Simulation summary

AgSbSe [Pnma] by r²SCAN+rVV10 => enthalpy of formation -0.09 eV per atom
Ta2Pt2InGa [P-4m2] by r2SCAN => enthalpy of formation -0.58 eV per atom
Mo$_{3}$WAgK$_{3}$O$_{12}$ [R$\bar{3}$m] by r2SCAN => enthalpy of formation -2.10 eV per atom
V$_{2}$Ga$_{2}$PtTe$_{7}$ [R3m] by r²SCAN+D4 => enthalpy of formation -0.48 eV per atom
Bi$_{2}$Mg$_{2}$Ac [P$\bar{3}$m1] by r²SCAN+rVV10 => enthalpy of formation -0.64 eV per atom
Bi2Zn3O6 [I-43m] by r2SCAN => enthalpy of formation -1.39 eV per atom
CaMgTaN3 [Cc] by r²SCANh => enthalpy of formation -1.37 eV per atom
Cu$_{3}$Cs$_{7}$As$_{2}$ [P$\bar{3}$m1] by r2SCAN => enthalpy of formation -0.20 eV per atom
kappa-Ga$_{2}$O$_{3}$ [Pna2$_{1}$] by PBEsol => enthalpy of formation -1.92 eV per atom; vs measured: Ga2O3 (monoclinic, C2/m): formation enthalpy = -1089.1 kJ/mol (298 K)
Hf$_{2}$YCsTe$_{6}$ [Cmc2$_{1}$] by r²SCAN+rVV10 => enthalpy of formation -1.23 eV per atom
BiGa$_{4}$Sb$_{3}$ [Pmn2$_{1}$] by r2SCAN => enthalpy of formation -0.17 eV per atom
Pd$_{6}$HfY [Fm$\bar{3}$m] by r2SCAN => enthalpy of formation -0.89 eV per atom
MgP2 [I4122] by r2SCAN => enthalpy of formation -0.47 eV per atom
ordered W$_{0.5}$Mo$_{0.5}$N$_{2}$ [P$\bar{6}$m2] by r2SCAN => enthalpy of formation -0.39 eV per atom
CuNi$_{2}$Mn$_{3}$ [P$\bar{3}$m1] by r2SCAN => enthalpy of formation -0.18 eV per atom
ordered Sc$_{0.25}$Al$_{0.75}$N [P3m1] by r2SCAN => enthalpy of formation -1.64 eV per atom